With r2SCAN+rVV10, we obtain for rhombohedral CuAlO$_{2}$(01$\bar{1}$2) on top of hexagonal InN(11$\bar{2}$0) a work of separation of 1.31 J/m², a shortest distance across of 2.01 Å and an interface dipole of 0.00398 eV.